First-principles data

Q: What does DFT (r2SCAN) give for Pt2HgPo3 in P-3m1?
A: The K_0 is 47 GPa.

Q: What does DFT (r2SCAN) give for Fe5B2P in I4/mcm, No. 140?
A: The K_0 is 207 GPa.

Task: estimate the DFT (r2SCAN) result for Ba8HfZr7O24 in I4/mmm.
Answer: K_0 164 GPa

Task: estimate the r2SCAN+rVV10 result for CuCdIn4 in I422, No. 97.
Answer: K_0 59 GPa

Q: What does DFT (r2SCAN) give for Y2Cr2O7 pyrochlore?
A: The K_0 is 210 GPa.

Task: estimate the DFT (r2SCAN) result for Sc16Co24Ir7As in C2/m, No. 12.
Answer: K_0 153 GPa

Q: What does r2SCAN+rVV10 give for SrGdBi in P4/nmm, No. 129?
A: The K_0 is 39 GPa.

Task: estimate the DFT (r2SCAN) result for VRuP2 in Pmc21, No. 26.
Answer: K_0 178 GPa

Q: What does r2SCAN+rVV10 give for Zr2PbN in P63/mmc, No. 194?
A: The K_0 is 142 GPa.

Task: estimate the r2SCAN+rVV10 result for LiPt2Te3 in P-3m1, No. 164.
Answer: K_0 38 GPa

Task: estimate the DFT (r2SCAN) result for Cu3GaSe4 in I-42m, No. 121.
Answer: K_0 73 GPa

Task: estimate the r2SCAN+rVV10 result for ScZnIn2 in P4/mmm, No. 123.
Answer: K_0 78 GPa